First-principles data

Compound & Space group & Theory & Mean on site force constant (Au) [N/m] & Mean on site force constant (Ir) [N/m] & Mean on site force constant (S) [N/m] \\
\hline
Au1 Ir1 S2 & R$\bar{3}$m, rhombohedral & r2SCAN meta-GGA & 117 & 361 & 254 \\